Simulation summary

Within DFT-PBEsol, tetragonal Ti4AuGa3 (P4/mmm, no. 123) is found to have a DOS within ~0.4 eV of E_F of 0.799 states/eV per atom.
Within r²SCAN+SOC, Ga_{Si} in tetragonal Sr5Ge2Si (I4/mcm, no. 140) (1 in 4) is found to have a DOS within ~0.4 eV of E_F of 0.576 states/eV per atom.
N substituting for O (next to 2 Ta) in Ba2FeTaO6 (P4/mmm) (1 in 24) was studied in DFT-HSE06 (remark: not the ground state), where its DOS within ~0.4 eV of E_F equals 0.037 states/eV per atom, its spin polarization near the Fermi level equals 84.79 % and its maximum local spin moment equals 4.076 μ_B.
Within HSE12s, Si_{Al} in tetragonal YGaAl2 (P4/mmm, no. 123) (1 in 16) is found to have a DOS within ~0.4 eV of E_F of 0.311 states/eV per atom.
Ga_{Al} (11-fold site) in hexagonal IrAl3 (P63/mmc, no. 194) (16.7% Ga) was studied in DFT-HSE06, where its DOS within ~0.4 eV of E_F equals 0.188 states/eV per atom.
Within DFT-HSE06, monoclinic Ti2Pt2CoCu3 (Pm, no. 6) is found to have a DOS within ~0.4 eV of E_F of 0.293 states/eV per atom.
Within DFT-PBEsol, v_{Ru}× (next to 4 Al and 4 Ti) in trigonal Ti2TaRu6Al3 (P-3m1, no. 164) (36-atom cell) is found to have a DOS within ~0.4 eV of E_F of 0.611 states/eV per atom.
Sb substituting for Te (next to 3 Ta) in TaW3Se6Te2 (P3m1) (1 in 6) was studied in TASK, where its DOS within ~0.4 eV of E_F equals 0.201 states/eV per atom.
trigonal BaYCu2Ge2 (P-3m1, no. 164) was studied in DFT-r2SCAN, where its DOS within ~0.4 eV of E_F equals 0.404 states/eV per atom.
Within DFT-r2SCAN, monoclinic Si2CGe (Cm, no. 8) is found to have a DOS within ~0.4 eV of E_F of 0.086 states/eV per atom.
Within DFT-PBEsol, tetragonal In2SbSe (P4/mmm, no. 123) is found to have a DOS within ~0.4 eV of E_F of 0.332 states/eV per atom.
Within DFT-r2SCAN, Hf6FeSe2 (P31m) is found to have a DOS within ~0.4 eV of E_F of 0.610 states/eV per atom.
Within DFT-PBEsol, v_{C}× in orthorhombic GeSi6C (Pmm2, no. 25) (32-atom cell) is found to have a DOS within ~0.4 eV of E_F of 0.190 states/eV per atom.
Within r²SCAN+rVV10, Si_{Ge} (next to 1 Ge and 4 Rh) in orthorhombic Y2IrRh3Ge4 (C222, no. 21) (1 in 12) is found to have a DOS within ~0.4 eV of E_F of 0.425 states/eV per atom.
Within DFT-r2SCAN, In_{Ge} in tetragonal Pt4GeSi (P4/mmm, no. 123) (1 in 4) is found to have a DOS within ~0.4 eV of E_F of 0.277 states/eV per atom.
Within DFT-PBEsol, Pd8Cu2In (C2/m) is found to have a DOS within ~0.4 eV of E_F of 0.963 states/eV per atom.
W_{Sn} (10-fold site) in hexagonal Pt2Sn3 (P63/mmc, no. 194) (5.56% W) was studied in r²SCAN+rVV10, where its DOS within ~0.4 eV of E_F equals 0.348 states/eV per atom.
Li_{Al} in D0c Pt3Al (12.5% Li) was studied in SG4, where its DOS within ~0.4 eV of E_F equals 0.605 states/eV per atom.
tetragonal Hf2RhAu3 (P4mm, no. 99) was studied in r²SCAN+rVV10, where its DOS within ~0.4 eV of E_F equals 0.409 states/eV per atom.
Within SCAN+rVV10, Br_{Se} (site 3 of 3) in monoclinic Sc6BSe5 (C2/m, no. 12) (1 in 15) is found to have a DOS within ~0.4 eV of E_F of 0.446 states/eV per atom.
Within HISS, hexagonal MnPt3 (P63/mmc, no. 194) is found to have a DOS within ~0.4 eV of E_F of 0.373 states/eV per atom, a spin polarization near the Fermi level of -20.98 % and a maximum local spin moment of 4.425 μ_B. As measured, MnPt3 (Cu3Au type, Pm-3m) has an ordered moment of 3.6 μB (for Mn, 77 K, neutron diffraction and magnetization).
Within r²SCAN+SOC, Sn_{Ca}× (site 1 of 4) in orthorhombic Ca7Sn2GeN2 (Cmmm, no. 65) (24-atom cell) is found to have a DOS within ~0.4 eV of E_F of 0.189 states/eV per atom.
Within DFT-HSE06, O_{N} in orthorhombic Ti4GaN2 (Cmcm, no. 63) (12.5% O) is found to have a DOS within ~0.4 eV of E_F of 0.334 states/eV per atom.
BaIr (Pnma) was studied in BEEF-vdW, where its DOS within ~0.4 eV of E_F equals 0.639 states/eV per atom.
Within DFT-r2SCAN, Sr_{Ti} in anti-rutile dititanium nitride (1 in 16) is found to have a DOS within ~0.4 eV of E_F of 0.552 states/eV per atom.
Within DFT-HSE06, Mg4Pd3 (R-3) (remark: doubtful) is found to have a DOS within ~0.4 eV of E_F of 0.330 states/eV per atom.
Within DFT-HSE06, tetragonal VNi2Si3 (P-4m2, no. 115) is found to have a DOS within ~0.4 eV of E_F of 0.411 states/eV per atom.
Within DFT-HSE06, cubic YbNi4Cd (F-43m, no. 216) is found to have a DOS within ~0.4 eV of E_F of 0.527 states/eV per atom, a spin polarization near the Fermi level of -58.61 % and a maximum local spin moment of 0.537 μ_B.
triclinic Ti5TaC5 (P-1, no. 2) was studied in DFT-r2SCAN, where its DOS within ~0.4 eV of E_F equals 0.347 states/eV per atom.
trigonal Ru11Rh3 (P3m1, no. 156) was studied in DFT-r2SCAN, where its DOS within ~0.4 eV of E_F equals 0.918 states/eV per atom.
Within DFT-HSE06, a neutral Si vacancy in Ge5Si2C (Cmm2) (32-atom cell) is found to have a DOS within ~0.4 eV of E_F of 0.170 states/eV per atom.
Al_{C} (site 1 of 3) in triclinic Cu2C3S3 (P-1, no. 2) (1 in 12) was studied in DFT-r2SCAN, where its DOS within ~0.4 eV of E_F equals 0.234 states/eV per atom.